Calculated properties

r2SCAN on r2SCAN+rVV10 geometries gives a C atom (bonded to 3 H and Si; one of 3 alike) of intact adsorbed SiMe3Cl on fluorinated (001) surface of monoclinic HfO2 with a bridging F coverage of 7.6 nm⁻² (θ = 0.95 nm⁻²) (remark: one of several forms of this termination; the surface is metastable, as it has a lower form; at best metastable, as a reacted form is lower) a ground-state partial charge on C from Bader analysis of -0.85 e, a net Bader charge of the core-ionized carbon atom, core-hole charge included of -1.45 e, a Bader electrons gained by the adsorbate upon core-hole creation (overestimates the charge transfer) of 0.07 and a CLS_max − CLS_min for C 1s over like atoms (initial state) of 0.16 eV. r2SCAN gives an O atom (bonded to 1 Ga and 2 Zn; 3.03 Å from the defect) at interstitial H (charge -1; as H on metal; nearest metals Zn at 1.7 Å, Ga at 1.7 Å, Zn at 2.7 Å, Zn at 3.0 Å and Zn at 3.1 Å) in amorphous gallium zinc oxide with an atomic Ga:Zn ratio of 1:2 (remark: not checked against measurements; a learned potential made the glass; usually not the lowest form at this charge; without the cell's charged background, about 0.2 eV higher per unit of positive charge; with the core hole its sign may differ) an initial-state contribution to the O 1s binding energy shift from the average over O atoms in the defect-free film of -0.38 eV and an O 1s BE shift (initial state only, same atom, defective minus pristine) of -0.06 eV. r2SCAN ΔSCF on r2SCAN+rVV10 geometries gives a Cl atom (in Cl3Sn; bonded to Sn; accepting an H bond from O; one of 3 alike) of reacted SnCl4 (split into Cl3Sn (on Si) and Cl (on Si)) on silicon (100) surface (2×1) whose dimers each carry one hydrogen atom and one OH group, with all the groups on the same side of the row (θ = 0.85 nm⁻²) (remark: its lab check passed, but had no case like this; the surface is metastable, as it has a lower form; other products may be lower) a Cl 2p3/2 BE (vs. E_vac of the adsorbate-free surface, one-point calibration to experiment) of 203.38 eV. transition-state theory on ωB97M-V//r2SCAN+rVV10 predicts that the reaction O-SnI3* + H2O → O-SnI2(OH)* + HI (co-reactant's ligand exchange; following O-H* + SnI4 → O-SnI3* + HI; the grafted Sn is bonded to one O and one OH of the surface) on OH-covered bixbyite In2O3(111), bridging OH site density 3.4 per nm² (periodic surface cell, 1.78 nm²) (remark: r2SCAN+rVV10 missed its lab check on barriers; a higher saddle may lie on the way; a lower path may exist; the barrier may be largely the molecule's release from another site; the products lie above the transition state) has a log₁₀ of the rate of crossing the barrier from the gas, per free site, in s⁻¹, at p = 1 Torr and T = 200 °C of -2.1, a log₁₀ of the rate of crossing the barrier from the gas, per free site, in s⁻¹, at p = 1 Torr and T = 300 °C of -1.2, a log₁₀ of the rate of crossing the barrier from the gas, per free site, in s⁻¹, at p = 1 Torr and T = 400 °C of -0.6, a common logarithm of the rate constant in s⁻¹ for the adsorbed reactant to cross the barrier at 100 °C of -5.8, a common logarithm of the rate constant in s⁻¹ for the adsorbed reactant to cross the barrier at 200 °C of -1.7 and a common logarithm of the rate constant in s⁻¹ for the adsorbed reactant to cross the barrier at 300 °C of 0.9. PBE0-D3(BJ)/SMD//B3LYP-D4 predicts that OH⁻ attack with Si–N bond breaking at the Si(NH2)2-NH site of a Si(NH2)2NH(SiH2NH)3 ring cluster representing silicon nitride in aqueous medium (3 extra explicit H2O, [etchant] = 1 M, associative pathway) (remark: this method missed its lab check; ωB97M-V's Si-N barriers are far below those from measured etch rates) has a free energy of activation ΔG_act (25 °C, max. rise from reactants or any prior minimum) of 69.0 kJ/mol and a log₁₀(k_TST/s⁻¹) per bond (25 °C, [etchant] = 1 M) of 0.7. r2SCAN+rVV10 gives the band of the rock of CH3 bonded to Si (the highest in wavenumber of 4 such; one mode per cell) at the reacting site after the step O-H* + SiMe3Cl → O-SiMe2Cl* + CH4 on α-cristobalite SiO2(101) surface with 4.9 single silanol groups per nm² (supercell cross-section 1.6 nm²) (remark: not checked against measurements; the product may have lower forms) an IR intensity per cell with the field normal to the surface of 0.0 km/mol. HSE06 ΔSCF on r2SCAN+rVV10 geometries predicts that a Cl atom (bonded to Si of the surface; one of 2 alike) of reacted SiCl4 (split into Cl2Si (on N) and 2 × Cl (on Si)) on clean β-Si3N4(10-10) slab (θ = 0.76 nm⁻²) (remark: not checked against measurements; other products may be lower) has a Cl 2p3/2 XPS chemical shift referenced to the Cl atom bonded to Si in the free SiCl4 molecule of -1.46 eV. G0W0@ωB97X-D3(BJ)//ωB97X-D3(BJ) predicts that gaseous OsCl (name: osmium monochloride) (remark: not checked against measurements) has an electron binding energy of occupied level 1, numbered downward from the highest with degenerate levels taken together of 7.8 eV, an electron binding energy of occupied level 2, numbered downward from the highest with degenerate levels taken together of 7.9 eV, an electron binding energy of occupied level 3, numbered downward from the highest with degenerate levels taken together of 9.2 eV, an electron binding energy of occupied level 4, numbered downward from the highest with degenerate levels taken together of 9.3 eV, an electron binding energy of occupied level 5, numbered downward from the highest with degenerate levels taken together of 9.6 eV and an electron binding energy of occupied level 6, numbered downward from the highest with degenerate levels taken together of 9.9 eV. ωB97X-D3(BJ) gives an intermediate of the gas-phase protolysis Rh(hfac)(CO)2 + N2H4 → Rh(NH2NH)(CO)2 + Hhfac (singlet, whose only reacting bonds are the old H-N and the new Rh-N; Hhfac: hexafluoroacetylacetone (enol), hfac: hexafluoroacetylacetonate) a S − S(separated reactants) at 298 K and 1 bar of -146.1 J/(mol K) and a Hirshfeld partial charge summed over the first reactant's atoms of -0.35 e. r2SCAN+rVV10 gives a gain peak (mostly the antisymmetric C-H stretch of CH3 bonded to N; the 3rd highest in wavenumber of 3 such) in the infrared difference spectrum (after less before, reacting groups only, field normal to the surface, 20 cm-1 line width) of the step N-H* + Hf(NMe2)4 → N-Hf(NMe2)3* + HNMe2 on NH2/H-terminated AlN(10-10) (one NH2 on each surface Al, one H on each surface N) (supercell cross-section 0.9 nm²) (remark: noisy force constants; the product may have lower forms) a band position (harmonic approximation) of 2917 1/cm. PBEsol on HSE06 geometries gives the vacancy-yttrium pair (V_O–Y_La) in A-type La2O3 (charge -1, spin 1/2, on the O site with 6 La at a mean 2.73 Å, about C1 symmetry, nucleus: La with 7 O at 2.31 to 2.76 Å, 6.74 Å from the atom with the most spin) (remark: this charge is never the stable one; the defect's images may have set the spin's place) a Voronoi spin population of the atom of 0.009 electrons. HSE06 gives interstitial vanadium diffusion in α-quartz GeO2 (path: the lowest for long-range travel along one line, charge +2) (remark: a rival form or path lies close; not checked against measurements) a migration volume (positive if pressure raises the barrier) of 2.9 Å^3. optB88-vdW on rev-vdW-DF2 geometries predicts that an ordered monolayer of the thiol C18H38S (R-SH → RS* + H*, R = octadecyl, H* on a surface anion) on clean MgO(100) (remark: not checked against measurements; a small difference, which magnifies errors; at one density or more, protons moved, so the layer isn't quite the equation's product) has a grafting energy per additional molecule between grafting densities of 3.25 and 3.79 nm⁻² (negative = favourable) of -2.6 eV and a grafting energy per additional molecule between grafting densities of 3.79 and 4.55 nm⁻² (negative = favourable) of -3.0 eV. TASK on r2SCAN+rVV10 geometries predicts that a shorted capacitor of polar (Pca21) Hf0.5Zr0.5O2 (001) between W(110) electrodes (8 cation planes thick, ordered alloy, bcc W strained to fit the film, abrupt single-domain model, polarization counted from cubic fluorite, with 1/2 F added for each outermost cation at its top interface, polarized away from the top interface) (remark: not checked against measurements) has an out-of-plane electric field E_film (negative if opposed to the polarization P) of 3.8 MV/cm. binary-encounter-Bethe (BEB) theory on G0W0 levels//ωB97X-D3(BJ) gives gaseous CClI (name: chloroiodomethylene) (remark: not checked against measurements) an electron collisional ionisation rate coefficient in a Maxwellian plasma with kT_e = 2 eV of 4.3e-16 m³/s, an electron collisional ionisation rate coefficient in a Maxwellian plasma with kT_e = 3 eV of 3.2e-15 m³/s, an electron collisional ionisation rate coefficient in a Maxwellian plasma with kT_e = 5 eV of 1.9e-14 m³/s and an electron collisional ionisation rate coefficient in a Maxwellian plasma with kT_e = 10 eV of 8.7e-14 m³/s. r2SCAN predicts that S on O's site in HfZrO4 (space group Pc) (on the O site with 2 Hf + 2 Zr neighbours at a mean 2.19 Å, net spin 1 μB at charge +5 and 0 μB at charge +4, in a metastable form at charge +4) (remark: it has rearranged away from the named sites; one charge is never the lowest (negative U); an unsure charge correction; a lower structure may be missing) has a mass-weighted structural difference ΔQ = (Σ mi ΔR_i²)^½ between charge states +5 and +4 of 6.91 amu^½ Å and a maximum displacement of any atom between the q = +5 and q = +4 geometries of 0.90 Å. RPBE//rev-vdW-DF2 predicts that the reaction SiH3CH3* → SiH2CH3* + H* on Si-terminated Mo3Si(110) precovered with 17.7 Si per nm² (1.35 nm² cell) (remark: the search may have missed a lower arrangement of the layer) has a transition-state energy relative to the gas-phase reactant of 0.97 eV. RPBE on rescaled r2SCAN geometries predicts that the Si_Ru-O_i pair in hexagonal Ru (space group P6_3/mmc) (96-atom host supercell, defects separated by 1.67 Å, no host atom adjacent to both, 3 ruthenium atoms next to the oxygen) (remark: not checked against measurements) has a pair binding energy (positive when binding is favorable) of 1.253 eV. B3LYP-D4/C-PCM predicts that TS1 for In–P bond cleavage in In(OH)2(H2O)-PH2 (InP cluster model) by aqueous OH⁻ (3 further explicit waters, etchant at 1 mol/L, hydrolysis; at this point: In-P breaks) has a r(In–P_leaving) of 3.533 Å and a modulus of the imaginary frequency ωi of 78 1/cm. r2SCAN predicts that an O atom (bonded to 3 In and 1 Zn; 2.87 Å from the defect) at interstitial H (charge -1; as a hydroxyl; nearest metals In at 2.6 Å, In at 2.7 Å, In at 2.7 Å, In at 2.8 Å and In at 2.9 Å) in non-crystalline In–Ga–Zn oxide with [In]:[Ga]:[Zn] = 2:3:1 (remark: such values missed their lab check; a learned potential made the glass; it may ionize in a larger cell; metals trap two of the electrons, and in HSE06 such forms are almost never as stable as charge +1; includes a lasting rearrangement of the glass) has a ¹⁷O NMR quadrupolar coupling parameter C_Q of -1.29 MHz and a quadrupole asymmetry parameter η of 0.89. DD-PBE0 on HSE06 geometries gives C on O's site next to N on O's site in monoclinic ZrO2 (space group P21/c) (charge 0, spin 1/2, on the O site with 4 Zr at a mean 2.21 Å and the O site with 3 Zr at a mean 2.09 Å, about C1 symmetry, nucleus: Zr with 6 O at 2.08 to 2.21 Å and 1 C at 2.46 Å, 3.04 Å from the atom with the most spin) (remark: this charge is never the stable one) a quadrupolar coupling constant of ⁹¹Zr of -25.5 MHz and a Voronoi spin population of the atom of 0.072 electrons. RPBE//r2SCAN+rVV10 gives the reaction O-Sn(tBu)(NMe2)2* + H2O → O-Sn(tBu)(NMe2)(OH)* + HNMe2 (co-reactant's ligand exchange; following O-H* + Sn(tBu)(NMe2)3 → O-Sn(tBu)(NMe2)2* + HNMe2; the grafted Sn is bonded to one O and one OH of the surface) on hydroxylated β-Ga2O3(010) with a terminal-OH coverage of 5.8 per nm² and a bridging-OH coverage of 5.8 per nm² (periodic surface cell, 1.37 nm²) (remark: r2SCAN+rVV10 missed its lab check on barriers; a higher saddle may lie on the way; a lower path may exist; the barrier may be largely the molecule's release from another site) an activation barrier from the adsorbed state of 0.25 eV, a transition state energy with respect to the isolated reactants of 0.22 eV and a reverse barrier from the adsorbed products of 0.48 eV. r2SCAN gives an O atom (bonded to 1 In and 2 Ga; 3.43 Å from the defect) at interstitial H (charge -1; as a hydroxyl; nearest metals Ga at 2.5 Å, Ga at 2.6 Å, In at 2.8 Å, Ga at 2.8 Å and Ga at 3.6 Å) in non-crystalline In–Ga–Zn oxide with [In]:[Ga]:[Zn] = 1:4:1 (remark: not checked against measurements; a learned potential made the glass; metals trap two of the electrons, and in HSE06 such forms are almost never as stable as charge +1; without the cell's charged background, about 0.2 eV higher per unit of positive charge; with the core hole its sign may differ) an initial-state contribution to the O 1s binding energy shift from the average over O atoms in the defect-free film of -0.19 eV and an O 1s BE shift (initial state only, same atom, defective minus pristine) of -0.14 eV. dielectric-dependent r2SCAN hybrid on r2SCAN geometries predicts that V on Si's site at the C core of the 30° Shockley partial in SiC (space group F-43m) (Burgers vector 1/6⟨112⟩, line along ⟨110⟩, glide plane (111), core structure: glide set, with its core atoms paired along the line, one defect per 12.3 Å of line) (remark: the same calculation in r2SCAN missed its lab check in Si) has a binding energy to the dislocation (positive = attractive) for a mid-gap Fermi level, charge state 0 at the core and +1 in the bulk of 0.79 eV.